{"compound": "CrRh2Te4", "space_group": "C2/m, #12", "system": "(100) biaxial strain, ε = -2%", "method": "r2SCAN meta-GGA", "magnetic moment [μB/atom]": 0.5}
{"compound": "Ta6AlGa", "space_group": "Amm2, #38", "method": "DFT (PBEsol)", "spectral reflectance at 589 nm [%]": 56.76, "n at 589 nm": 3.619, "n at 193 nm": 1.620}
{"compound": "TaRh3B", "space_group": "Pm-3m, #221", "method": "HSE06 hybrid DFT", "calculated band-gap energy [eV]": 0.0}
{"compound": "MoMnFeZn", "space_group": "F-43m, #216", "method": "DFT (PBEsol)", "magnetic moment [μB/atom]": 0.2}